Compound & Theory & Result \\
\hline
Sn(100) deposited on LiYF$_4$(112) (scheelite structure) & r2SCAN+rVV10 with HSE06 band edges & electron Schottky barrier 4.04 eV \\
Y$_2$SiO$_5$(10$\bar{1}$)/hexagonal CdS(10$\bar{1}$0) interface & r2SCAN+rVV10 & work of separation 0.720 J/m^2; smallest cross-interface atomic separation 2.20 Å; interfacial dipole -0.363 eV \\